Calculated properties

## amorphous In-Ga oxide (In:Ga = 3:1), random atom, defect-free
LAK ΔSCF on r2SCAN geometries results
remark: not checked against measurements; a learned potential made the glass
ΔE$_{B}$(O 1s) relative to the O average in the defect-free film (mean of the 11 sites coordinated to 3 In): -0.29 eV
average O 1s BE shift for the 16 sites with 3 In and 1 Ga nearest neighbors (vs. the O mean in the defect-free film): 0.32 eV
ΔE$_{B}$(O 1s) relative to the O average in the defect-free film (mean of the 11 sites coordinated to 4 In): 0.07 eV
average O 1s BE shift for the 8 sites with 1 In and 2 Ga nearest neighbors (vs. the O mean in the defect-free film): 0.04 eV

## amorphous In-Ga-Zn oxide (In:Ga:Zn = 3:2:1), Ga atom (bonded to 4 O; to 5 O without the defect; 2.29 Å from the defect) at interstitial H (charge -1; as a hydroxyl; nearest metals Ga at 2.3 Å, In at 2.3 Å, In at 2.6 Å, In at 2.9 Å and Ga at 2.9 Å)
HSE06 on r2SCAN geometries results
remark: such values missed their lab check; a learned potential made the glass; it may ionize in a larger cell; metals trap two of the electrons, and in HSE06 such forms are almost never as stable as charge +1
⁷¹Ga C_Q: 17.4 MHz

## 4H-silicon carbide, beryllium–germanium defect pair ($\mathrm{Be_{Si}}$–$\mathrm{Ge_{Si}}$), 4H polytype, charge -1, spin 1/2, on the hexagonal site of Si and the hexagonal site of Si, about C1 symmetry, nucleus: C with 3 Si at 1.85 to 1.86 Å, with the most spin
DD-PBE0 on HSE06 geometries results
carbon-13 contact hyperfine coupling: 63.9 MHz
axial component b of the carbon-13 hyperfine tensor (A∥ = a + 2b): 47.5 MHz
net unpaired spin inside the atomic Voronoi polyhedron: 0.507 electrons

## amorphous Ga-Zn oxide (Ga:Zn = 1:2), hydroxyl's H at interstitial H (charge +1)
LAK on r2SCAN geometries results
remark: such values missed their lab check, which had only other elements; a learned potential made the glass; most sites include a lasting rearrangement of the glass
average absolute quadrupolar coupling constant C_Q of H-2, 3 sites with its O bonded to 2 Zn: 0.259 MHz
average absolute quadrupolar coupling constant C_Q of H-2, 9 sites with its O bonded to 3 Zn: 0.259 MHz

## adsorbed Sb monomer at a type-B step (triangular microfacet) on Pd(111)
transition-state theory on PBEsol results
remark: the same calculation in r2SCAN+rVV10 missed its lab check on barriers; the program warned about an electronic state
step-down hop rate per path at 25 °C: 0.037 s⁻¹
step-down hop rate per path at 100 °C: 22 s⁻¹
step-down hop rate per path at 250 °C: 31000 s⁻¹
step-down hop rate per path at 400 °C: 1.7e+06 s⁻¹

## amorphous In-Ga oxide (In:Ga = 2:1), O atom (neighbours Ga at 1.91 Å (which has 4 O), In at 2.12 Å (5 O), In at 2.21 Å (5 O), In at 2.31 Å (6 O); 2.32 Å from the defect) at an O vacancy (charge 0; the missing O was bonded to 4 In; nearest metals In at 1.7 Å, In at 1.9 Å, In at 2.3 Å, In at 2.4 Å and Ga at 3.5 Å), 1 eV broadening, energy scale calibrated to ZnO's measured peak
r2SCAN with a full core hole results
remark: not checked against measurements; a learned potential made the glass; it may ionize in a larger cell
cross section at the 1st of 2 maxima in the O K-edge NEXAFS spectrum: 0.98 Mb
O K-edge absorption cross section at the 2nd of 2 peaks: 0.77 Mb

## regular Si atom (as a self-trapping site) near the interface of SiO2 on the polar faces of 4H-SiC, 1.4 Å into the amorphous SiO2 from interface 1, the Si face, (0001), of 4H-SiC against SiO2, at a site bonded to 4 O, Fermi level at the VBM of 4H-SiC
HISS results
remark: one site in one model; not checked against measurements
charge-state 0 formation energy measured from the as-built neutral site: 0.00 eV

## V_N + H near the Al$_{2}$SiO$_{5}$/GaN(0001) interface, in the GaN, 0.8 Å away from interface 2 with Al$_{2}$SiO$_{5}$, nitrogen face (000-1)
HISS results
remark: one site in one model; includes a wider rearrangement of the stack; not checked against measurements
binding energy of H relative to a free H atom (positive if bound), charge state +1 before and after binding: 1.39 eV

## Mo (Im-3m), randomly placed Nb atoms on Mo sites, 25.0 per 100 lattice sites, atoms at rest, averaged over directions
r2SCAN + Kubo-Greenwood on PBEsol geometries results
remark: the extrapolation to zero broadening is over 20% unsure
electrical resistivity in the T → 0 limit: 5.0 μΩ cm
residual electrical resistivity normalized by defect concentration: 0.20 μΩ cm per % of sites

## (001) surface of anatase TiO$_{2}$, initially bare, after O→S exchange of 7.0 per square nanometre, reaction O(surface) + H2S(g) → S(surface) + H2O(g), 1.28 nm² supercell
r2SCAN+rVV10 results
remark: not checked against measurements; the starting surface has a lower form
mean differential reaction energy over the coverage step from 5.5 per nm² to this coverage: 0.34 eV

## 4H-SiC:Be (P63mc, 1.56% of Si sites, [Be] = 7.6×10²⁰ cm⁻³), uncharged dopants in a regular array, each on a hexagonal site next to 4 carbon atoms, r2SCAN lattice as before doping, 3m symmetry at the dopant, SOC ignored
LAK on r2SCAN geometries results
remark: not checked against measurements; another form is close in energy, and other methods may prefer it; its carriers are neither clearly free nor bound
ΔE$_{C}$ on doping (host-core aligned): 0.073 eV
retained spectral weight at the conduction band minimum (CBM): 99 %
fraction of the conduction band edge state on beryllium: 0.1 %
spin splitting at the bottom of the conduction band (E$_{minority}$ − E$_{majority}$): 0.004 eV

## W (tungsten) (No. 229), In impurity on the (110) surface, unreconstructed vicinal (5 4 -1) surface, steps along [1-11], terrace width 11.6 Å, one In per 8.2 Å of step length, In adatom at a terrace site
PBEsol results
height relative to the unrelaxed terrace: 2.21 Å
closest In-W contact: 2.80 Å